First-principles data

hybrid DFT (HSE06) gives a substitutional titanium impurity at the hafnium site (Ti<sub>Hf</sub>) in HfO<sub>2</sub> (No. 29) (charge -2, spin 1, about C1 symmetry, nucleus: Hf with 7 O at 2.06 to 2.22 Å, 3.45 Å from the atom with the most spin) (remark: hardly checked against measurements for such a metal; the electron may be partly the host's own; the isotropic part lacks core polarization) a smallest-magnitude principal value of the ¹⁷⁷Hf hyperfine tensor of 3.53 MHz, a ¹⁷⁷Hf principal hyperfine coupling constant (middle by magnitude) of 3.92 MHz and a hafnium-177 hyperfine interaction tensor eigenvalue farthest from zero of 3.97 MHz.
r2SCAN+rVV10 gives the reaction La-O + H2 → La-H + H-O of one molecule with one La-O bond in non-crystalline La<sub>2</sub>O<sub>3</sub> (site: 2.31 Å La–O bond (typical), attacked La CN 5 (O), leaving O with 4 La neighbours at 98°, 103° and 124° to the bond, end point of the reaction) (remark: a learned potential made the glass; other bonds change too; the attacked bond doesn't fully break) a distance between the attacked La and the leaving O of 2.60 Å, a La–H distance (attacked atom to the molecule's attacking atom) of 2.31 Å, a distance between the attacking H of the molecule and the transferred H of 2.82 Å and a distance between the leaving-group oxygen and the transferring hydrogen of 0.99 Å.
r2SCAN on HSE06 geometries predicts that a silicon-vacancy complex (V<sub>C</sub>–Si<sub>C</sub>) in diamond (C) (charge -1, spin 1/2, about C2h symmetry, nucleus: C with 4 C at 1.54 to 1.56 Å, 2.49 Å from the atom with the most spin, mean of 4 alike) (remark: in a test radical the isotropic part was over 25% off the all-electron value) has an A<sub>iso</sub>(¹³C) of 7.00 MHz and a ¹³C anisotropic hyperfine parameter b (A∥ = a + 2b) of 1.67 MHz.
r2SCAN+rVV10//rev-vdW-DF2 predicts that ZrHCpCl2 adsorbed on Al-terminated D023-ZrAl3(110) (remark: the same calculation in rev-vdW-DF2 missed its lab check) has a formation energy taking Zr(s), CH<sub>4</sub>(g), HCl(g) and H<sub>2</sub>(g) as the reference states of -0.11 eV.
DFT (r2SCAN) predicts that diffusion of the pair of substitutional Cl and a vacancy on Ni sites along the Σ5 (310)[001] symmetric tilt grain boundary in CsCl-type NiAl (remark: not checked against measurements; a lower path may exist) has a migration barrier along [001] of 1.73 eV, a migration barrier along [1-30] of 3.72 eV, a migration barrier along the easiest direction, referenced to bulk of -1.29 eV and a migration barrier in the easiest direction minus the bulk's, plus the segregation energy of -3.56 eV.
ωB97M-V/C-PCM//B3LYP-D4 gives Si–O bond cleavage in Si(OSiH<sub>3</sub>)(OH)F-OSiH<sub>3</sub> (a cluster model of SiO<sub>2</sub>) by aqueous F⁻ in the presence of NH<sub>4</sub>⁺ (3 more waters included explicitly, 1 mol dm⁻³ etchant with its components already associated, proceeds associatively) (remark: this method missed its lab check) a relative Gibbs energy of the pre-reactive complex (25 °C, separated reactants as zero) of 15.5 kJ mol⁻¹, a Gibbs free energy at 25 °C of adduct intermediate Int1 referenced to the infinitely separated reactants of 0.4 kJ mol⁻¹, a G(INT2, adduct) − G(separated reactants) at 25 °C of 59.3 kJ mol⁻¹, a Gibbs energy ΔG of the Si–O bond-breaking transition state TS3 at 25 °C referenced to infinitely separated reactants of 58.3 kJ mol⁻¹ and a ΔG(separated reactants → product complex) at 25 °C of 11.7 kJ mol⁻¹.
r2SCAN+rVV10 predicts that the etch step (*GeF)(*Si)2SiF + HF(g) → (*Si)2SiF2 + *GeHF (HF breaking the Si-Ge dimer bond) on Si<sub>0.5</sub>Ge<sub>0.5</sub>(100)-2×1 with one F saturating the dangling bond of each dimer atom (Si site with initial bond lengths Si–F 1.60 Å, Si–Si 2.35 and 2.36 Å, Si–Ge 2.47 Å, cleavage of the 2.47 Å bond, 1.22 nm² surface cell) (remark: one random arrangement of the alloy) has a zero-point energy correction to the barrier relative to the adsorbed reactant of -0.07 eV and a change in zero-point energy upon adsorption, before reaction of 0.07 eV.
RPBE on r2SCAN geometries predicts that substitutional Nb on the Ir site in amorphous Ir<sub>45</sub>Ta<sub>55</sub> (site-averaged) (remark: the same calculation in r2SCAN missed its lab check; a learned potential made the glass; some hops end in hardly any well; some hops differ from the host atom's; only 1 site gave a value; sites were chosen for an easy hop of the host's atom) has a vacancy-hop activation energy relative to Ir self-diffusion (migration barrier difference minus binding energy) of -0.45 eV.
r2SCAN+rVV10 predicts that the removal of one surface atom as Si(g) on 4H-SiC(000-1), with one H on each top C atom, after adsorbing 2.0 O per nm² (0.98 nm² cell) (remark: not checked against measurements; a rebuilt layer, which a real surface needn't reach; an upper bound; on the hexagonally stacked one of this polytype's two terraces) has a ΔE<sub>removal</sub> at the most favorable site found, with any ligands drawn from the surface of 9.51 eV.
DFT (r2SCAN) predicts that AlAs (F-43m) with Se on 3.12% of the As sites (6.8×10²⁰ cm⁻³) (periodic array of neutral dopants, at the undoped r2SCAN lattice, no spin-orbit coupling) (remark: not checked against measurements) has a band velocity at E<sub>F</sub> normalised to the undoped value after correction for band folding by the dopant array of 0.99, a spectral weight retained by the unfolded band at E<sub>F</sub> of 93 %, a Se-projected weight of the band at E<sub>F</sub> of 3.4 % and a pre-doping band weight on the replaced atom at E<sub>F</sub> of 1.3 %.
HSE06 ΔSCF on r2SCAN+rVV10 geometries gives a surface In atom (bonded to 3 P, and to S of the adsorbate; 0.5 Å below the adsorbate-free surface's top heavy atom) beside intact adsorbed H2S on clean InP(110) (surface concentration Γ = 0.68 nm⁻²) (remark: its lab check passed, but had no case like this) an In 3d5/2 BE shift from the substrate signal of 0.10 eV.
PBEsol on HSE06 geometries predicts that the fluorine-vacancy pair (F<sub>i</sub>–V<sub>Ge</sub>) in α-Ge (at the measured lattice, charge 0, spin 1/2, about Cs symmetry, nucleus: F with 1 Ge at 1.81 Å, part of the defect, 2.8 Å from the atom with the most spin) (remark: sensitive to the k-mesh; in a test radical the isotropic part was over 25% off the all-electron value) has a ¹⁹F isotropic hfc constant of 87.0 MHz and an axial component b of the fluorine-19 hyperfine interaction (A∥ = a<sub>iso</sub> + 2b) of 32.3 MHz.
binary-encounter-Bethe (BEB) theory on G0W0 levels//ωB97X-D3(BJ) gives gaseous HfCpBr2 (name: dibromo(cyclopentadienyl)hafnium) (remark: not checked against measurements) an electron-impact ionization rate constant (Maxwellian EEDF, T<sub>e</sub> = 2 eV) of 1.4e-15 m³/s, an electron-impact ionization rate constant (Maxwellian EEDF, T<sub>e</sub> = 3 eV) of 8.6e-15 m³/s, an electron-impact ionization rate constant (Maxwellian EEDF, T<sub>e</sub> = 5 eV) of 4.6e-14 m³/s and an electron-impact ionization rate constant (Maxwellian EEDF, T<sub>e</sub> = 10 eV) of 2.1e-13 m³/s.
HISS predicts that a Si dangling bond (backed by three Si, a model of the Pb1 centre) with added Br near the interface of Si(001)/Si<sub>4</sub>O<sub>5</sub>N<sub>2</sub> interface (Si side of interface 2, d = 1.1 Å) (remark: one site in one model; shallow levels aren't counted; a lower structure may be missing) has a thermodynamically stable charge state across the entire band gap of Si of 0.00 e.
r2SCAN ΔSCF predicts that an O atom (bonded to 1 Ta at 1.99 Å and 2 Hf at 2.11 to 2.34 Å; 2.6 Å from the defect's centre; 1.9 Å into the amorphous HfO2 from the electrode's outer plane) at O on N's site (0.9 Å outside the electrode's outer plane) in a stack of TaN(001)/a-HfO<sub>2</sub>/TaN(001) stack with 4.8 extra O atoms per nm² (remark: atoms' shifts narrowly missed their lab check; one small model of the interface; the stack has a lower, rebuilt form; the shift's zero is unsure by a few tenths of an eV) has a shift in the oxygen 1s core-electron binding energy from its mean between 3 and 5.5 Å from the metal in defect-free amorphous HfO<sub>2</sub> of -0.90 eV.
HSE06 on r2SCAN geometries predicts that a Ga atom (bonded to 5 O at 1.84 to 2.12 Å) in amorphous gallium zinc oxide with an atomic Ga:Zn ratio of 5:1 (defect-free quenched configuration #5) (remark: such values missed their lab check; a learned potential made the glass) has a ⁷¹Ga C_Q of -24.5 MHz.